Crystal	Case	Method	Remark	Quadrupole coupling C_Q of ¹¹⁵In [MHz]
amorphous InGaZnO₄ quenched at 3 K/ps	In atom (bonded to 5 O; 3.38 Å from the defect) at an O vacancy holding one H (charge -1; as H on metal; the missing O was bonded to 2 In and 1 Zn; nearest metals In at 1.8 Å, In at 1.8 Å, Zn at 2.0 Å, Ga at 3.0 Å and Ga at 3.4 Å)	HSE06 on r2SCAN geometries	such values missed their lab check, which had only other elements; a learned potential made the glass; metals trap two of the electrons, and in HSE06 such forms are almost never as stable as charge +1	-421